DFT results

Task: estimate the vdW-DF3-opt2 result for ordered Sn0.375Ge0.625 in I-42m, tetragonal (remark: doubtful: the cell and its end members may not have kept one structure).
Answer: ΔE_mix vs. I41/amd Sn and I41/amd Ge 29.01 meV atom⁻¹